Calculations on the (110) surface of FeCo2 (C2/m) (13.6 Å film) with HSE06 hybrid DFT yield a work function Φ of 4.0 eV.
Calculations on an Au substitutional on Pt in rubidium platinum hydride Rb3PtH5 (No. 127) (1 out of 4) with r²SCANh yield a calculated widest DOS gap near the Fermi level E_F of 2.596 eV, a calculated E_LUMO − E_HOMO of 0.893 eV, a net spin magnetization integrated over the cell of 1 μ_B and a highest spin moment of any atom of 0.032 μ_B.